Fe4Ni15Ir (space group P4/mmm) by r²SCAN => ΔEf -0.09 eV per atom
triclinic Na₂VOF₅ (space group P1, No. 1) by r²SCAN => electric field gradient Vzz at V -8.93 ×10²¹ V/m², V-site field-gradient asymmetry parameter 0.15, V quadrupolar coupling constant CQ (absolute value) 11.2 MHz, max. NQR freq. (V) 2.40 MHz, electric field gradient Vzz at O -3.19 ×10²¹ V/m², O-site field-gradient asymmetry parameter 0.13
CaCuAlSi2 (space group I-4m2) by r²SCAN => Ca 3d PDOS at EF (states/eV/Ca atom) 0.26, Cu 3d PDOS at EF (states/eV/Cu atom) 0.084, Al 3p PDOS at EF (states/eV/Al atom) 0.12, Si 3p PDOS at EF (states/eV/Si atom) 0.18
cubic ordered Hf₀.₅Ti₀.₅V₂ (space group F4̄3m, No. 216) by r²SCAN => abs(m_spin) on Ti (SOC) 0.52 μB
cubic FeCoRhGa (space group F4̄3m, No. 216) by r²SCAN => stiffness matrix element C11 269 GPa, stiffness matrix element C12 173 GPa, stiffness matrix element C44 127 GPa
tetragonal Ti₂Co₂Ga (space group P4/mbm, No. 127) by r²SCAN => mean Bader atomic volume of titanium 9.8 Å^3, mean Bader atomic volume of cobalt 15.5 Å^3, mean Bader atomic volume of gallium 17.1 Å^3
orthorhombic SrMg₄Pd (space group Pmma, No. 51) by r²SCAN => unscreened Drude ħω_p 4.78 eV, lowest principal unscreened plasma frequency 3.93 eV, lowest plasmon excitation energy 9.49 eV, localized surface plasmon resonance quality factor −ε1/ε2 at 633 nm 0.81, solar absorptance of an opaque sample 25 %, T_vis of a 10 nm film 33 %
hexagonal MgZr₄InN₂ (space group P6̄m2, No. 187) by r²SCAN => mean Bader atomic volume of magnesium 10.7 Å^3, mean Bader atomic volume of zirconium 18.6 Å^3, mean Bader atomic volume of indium 27.6 Å^3, mean Bader atomic volume of nitrogen 12.6 Å^3
AgAuZn2 (space group Fm-3m) by r²SCAN => stiffness matrix element C11 133 GPa, stiffness matrix element C12 119 GPa, stiffness matrix element C44 60.5 GPa
tetragonal Ni₂PtGe (space group I4/mcm, No. 140) by r²SCAN => perceptual lightness L* 84, a* (CIELAB colour) -1, CIELAB b* 6, CIELAB chroma 6
tetragonal FeCo₂NiN (space group P4/mmm, No. 123) by r²SCAN + SOC => magnetocrystalline anisotropy coefficient -0.98 MJ/m³, magnetic anisotropy energy (MAE) -0.079 meV per magnetic atom, magnetic polarization J (spin only) 1.52 T
orthorhombic Nd₂Zn₅Sn (space group Cmcm, No. 63) by r²SCAN => ε1 at 633 nm -1.5, imaginary part of the relative permittivity at 633 nm 18
Ti2PdPtAl2 (space group P-6m2) by r²SCAN => mean Bader atomic volume of titanium 10.8 Å^3, mean Bader atomic volume of palladium 25.2 Å^3, mean Bader atomic volume of platinum 29.1 Å^3, mean Bader atomic volume of aluminum 8.0 Å^3
tetragonal ScZr₂Pd (space group I4/mmm, No. 139) by r²SCAN => number of electrons in occupied 3d states per Sc atom 1.7, occupied Sc 3d band center relative to the Fermi level -1.65 eV, number of electrons in occupied 4d states per Zr atom 3.2, occupied Zr 4d band center relative to the Fermi level -1.33 eV, number of electrons in occupied 4d states per Pd atom 9.2, occupied Pd 4d band center relative to the Fermi level -3.75 eV
monoclinic Na₃Bi₂VSe₆ (space group C2/m, No. 12) by r²SCAN+rVV10 => effective DOS Nv (T = 300 K) 2.4e+19 cm⁻³, ΔE to next VB (same spin) 0.29 eV, absolute energy difference between the majority- and minority-spin VBMs 0.33 eV
monoclinic La₄GeTeS₂ (space group P2/m, No. 10) by r²SCAN+rVV10 => number of electrons in occupied 5d states per La atom 2.0, number of electrons in occupied 4f states per La atom 0.2, occupied La 4f band center relative to the Fermi level -2.15 eV, number of electrons in occupied 4s states per Ge atom 1.3, occupied Ge 4s band center relative to the Fermi level -7.63 eV, number of electrons in occupied 4p states per Ge atom 3.0